[r2SCAN] Ir₈Co (301) surface in I4/mmm, #139: surface energy = 2.4 J/m2
[the study of a defect (r2SCAN, against HSE06's band edges)] Bi₂Se₃O₁₀ in C2/c, #15, tin substitutional on bismuth (Sn_Bi): formation energy of the defect with the Fermi level at mid-gap, under growth conditions that favour it = 2.21 eV
[r2SCAN] diruthenium phosphide (Ru₂P) in Pnma, #62, (112)-oriented surface: surface energy = 2.0 J/m2
[r2SCAN] SnCu₂CaSe₄ (123) surface in I4̄, #82 (remark: may be polar): surface energy = 0.4 J/m2
[r2SCAN] Cu₂Mg in P6₃/mmc, #194: calculated bandgap energy = 0.0 eV; vs observed: Cu2Mg (Fd-3m): band gap 0 eV (metallic, no gap)
[the study of doping limits (r2SCAN, against HSE06's band edges)] Ga₈HfC₇ in R3̄m, #166: n-type doping limit below the conduction band minimum = -0.35 eV, p-type Fermi-level pinning energy above the valence-band maximum = 0.03 eV
[r2SCAN] Zn₃Hf₃O (100) surface in Fd3̄m, #227: surface energy = 1.8 J/m2
[r2SCANh] Ti2VO5 in Cc: net spin moment = 0.0 μB/atom